According to HSE06-D3//r²SCAN+rVV10, SiMe3(NHSiMe3) adsorbed on fluorinated monoclinic HfO2(001), with 7.6 bridging F per nm² (non-dissociative adsorption, θ = 0.95 nm⁻²) (remark: not checked against measurements; one of several forms of this termination; the surface is metastable, as it has a lower form) has an adsorption energy (negative if bound) of -1.23 eV.

At the HSE06-D3//r²SCAN+rVV10 level, C2H4 on amorphous SiO2 with 4.1 OH/nm² (non-dissociative adsorption, θ = 0.69 nm⁻²) (remark: the same calculation in r2SCAN+rVV10 missed its lab check; one small patch, and a learned potential made the glass; the surface is metastable, as it has a lower form; at best metastable, as a reacted form is lower in r2SCAN+rVV10) shows an adsorption energy (negative if bound) of -0.46 eV.

At the RPBE-D3//r²SCAN+rVV10 level, the CO2 + clean bixbyite In2O3(111) system (non-dissociative adsorption, θ = 0.56 nm⁻²) shows an adsorption energy (negative if bound) of -0.20 eV.

According to r²SCAN+rVV10, Sn(NMe2)4 adsorbed on bare monoclinic ZrO2(-111) (non-dissociative adsorption, θ = 0.75 nm⁻²) (remark: not checked against measurements) has an adsorption energy (negative if bound) of -3.30 eV.